DFT (r2SCAN) run on Al₂LaRh (No. 63) finished: shear modulus = 37 GPa, Young's modulus = 97 GPa
DFT (r2SCAN) run on Cu₈ThY₃ (No. 25) finished: shear modulus = 21 GPa, Young's modulus = 57 GPa
DFT (r2SCAN) run on Ta2Nb3V2B4C4 (Immm) finished: shear modulus = 230 GPa, Young's modulus = 553 GPa
DFT (r2SCAN) run on ScSbS3 (Pnma) finished: shear modulus = 21 GPa, Young's modulus = 51 GPa
DFT (r2SCAN) run on SrCa3LaYHf8Cu3Te6 (I4/mmm) finished: shear modulus = 34 GPa, Young's modulus = 86 GPa
DFT (r2SCAN) run on ordered Hf₀.₄Zr₀.₆Ge (No. 62) finished: shear modulus = 74 GPa, Young's modulus = 187 GPa
DFT (r2SCAN) run on Cu₂GaS₃ (No. 9) finished: shear modulus = 30 GPa, Young's modulus = 80 GPa
DFT (r2SCAN) run on Cu₄Pt₅Ti (No. 65) finished: shear modulus = 86 GPa, Young's modulus = 228 GPa